Within PBE+D3(BJ), Sr2OTe in R-3m, #166 is found to have a hole mass (harmonic mean over directions) of 0.378 m_e.
Within optB88-vdW, Lu2Te3 in R-3c (remark: doubtful: the cell isn't fully relaxed) is found to have a hole mass (harmonic mean over directions) of 0.240 m_e.